Crystal  Symmetry  Case  Theory  Result
Nb14ZnSn  P4/mmm  neutral missing niobium atom (site 5 of 5), 32-atom supercell, referenced to the pure elements  PET-OMAD-S (machine-learned potential)  E_form 2.27 eV
Mn2Al3Cd9  C2  -  PET-OMat-S (machine-learned potential)  formation energy from the elements 0.12 eV/atom